| formula | symmetry | functional | average DOS within approximately ±0.4 eV of the Fermi level [states/eV per atom] |
|---|---|---|---|
| TiRuO4 | P-421m | DFT (PBE) | 0.524 |